DFT results

Cs2Ba2C3O9 (I213, cubic) was studied in r2SCAN+rVV10, where its modulus of rigidity equals 16 GPa and its E-modulus equals 43 GPa.

CaBa2P2 (Ibam, orthorhombic) was studied in r2SCAN+rVV10, where its modulus of rigidity equals 16 GPa and its E-modulus equals 42 GPa.

CdHo4S2 (Cmcm, orthorhombic) was studied in r2SCAN meta-GGA, where its modulus of rigidity equals 37 GPa and its E-modulus equals 96 GPa.

In4Bi2Se9 (P21/m, monoclinic) was studied in r2SCAN+rVV10, where its modulus of rigidity equals 17 GPa and its E-modulus equals 42 GPa.

Within DFT (PBEsol), GaTa2C MAX phase is found to have a modulus of rigidity of 124 GPa and an E-modulus of 311 GPa.

Within r2SCAN meta-GGA, Cu2PdTi2 (P4/nmm, tetragonal) is found to have a modulus of rigidity of 68 GPa and an E-modulus of 177 GPa.

CaSb4O8 (P-1, triclinic) was studied in r2SCAN meta-GGA, where its modulus of rigidity equals 29 GPa and its E-modulus equals 76 GPa.

Within r2SCAN+rVV10, GdNaBr4 (P2/c, monoclinic) is found to have a modulus of rigidity of 8 GPa and an E-modulus of 22 GPa.